Simulation summary

LiCuGeSe3 (P1), 2 + 2 superlattice by LDA (remark: doubtful: it includes the strain energy of another functional's geometry) -> ΔHf -0.4 eV/atom
HfFeIrAl (F-43m) by RPA@r2SCAN -> ΔHf -0.8 eV/atom
monoclinic SnGe4C (Cm) by r²SCAN -> ΔHf 0.4 eV/atom
rhombohedral ordered PbSe0.5S0.5 (R-3m), 1 + 1 superlattice by HSE06 -> ΔHf -0.6 eV/atom
RhCu4 (I4/m) by MS2 (remark: doubtful: it includes the strain energy of another functional's geometry) -> ΔHf 0.0 eV/atom
tetragonal ordered Zr2Si0.5Ge0.5 (P4/mbm), 2 + 2 superlattice by PET-OMat-S (machine-learned potential) -> ΔHf -0.8 eV/atom
tetragonal MoPdNi2Ge2 (P4mm) by optB88-vdW (remark: doubtful: it includes the strain energy of another functional's geometry) -> ΔHf -0.1 eV/atom
monoclinic Zr2SnPt (C2/m), 2 + 2 superlattice by MACE-MPA-0 (machine-learned potential) -> ΔHf -0.7 eV/atom